Simulation summary

monoclinic AlLa$_{8}$Zn$_{2}$ (space group C2/m) / r2SCAN / abs(C$_{Q}$) for Al 5.14 MHz / max. NQR freq. (Al) 1.46 MHz
trigonal AsCoO$_{6}$Sb (space group P-31c) / r2SCAN+U / modulus of rigidity 74.7 GPa / E 193 GPa / Poisson coefficient 0.29 / ρ$_{calc}$ 6.03 g/cm^3 / hydrostatic bulk modulus 143 GPa / universal anisotropy factor A$_{U}$ 0.65
Sr2Fe2O5 (space group Pbam) / r2SCAN+U / hole effective mass along the b axis 2.6 mₑ / hole mass parallel to the c-axis 4.4 mₑ / a-axis hole effective mass 4.9 mₑ
Zn3Al2 (space group R-3m) / r2SCAN / color coordinate L* 95 / a* -1 / colour coordinate b* -2 / chroma C* 2
rhombohedral Cu$_{2}$MgO$_{4}$ (space group R3m) / HSE06 / theoretical minimum direct band gap 1.05 eV
monoclinic Ag$_{2}$MnO$_{6}$Tl$_{2}$ (space group C2/m) / r2SCAN / theoretical VBM–CBM gap 0.41 eV
Cu2AgAu3 (space group P4/mmm) / r2SCAN / color coordinate L* 84 / a* 6 / colour coordinate b* 12 / chroma C* 13
tetragonal CoIrLaP$_{2}$ (space group I-4m2) / r2SCAN / worst-axis ρ$_{0λ}$ 21.6 ×10⁻¹⁶ Ω m²